According to HISS, an As vacancy with added F near the interface of Al2O3 on cation-terminated In0.5Ga0.5As(001) (7.9 Å into the In0.5Ga0.5As from interface 1, the upper cation-terminated (001) face of In0.5Ga0.5As against Al2O3) (remark: one site in one model; the same calculation in HSE06 missed its lab check) has a (+2/0) charge transition level above the VBM of In0.5Ga0.5As of 0.50 eV.